First-principles data

NiCp2 adsorbed on bare W(110), molecular adsorption, coverage 0.88 nm⁻²; vdW-DF2 (remark: partly dissociated, with a bond stretched by over 18%); length of the shortest adsorbate-to-surface Ni-W bond: 2.50 Å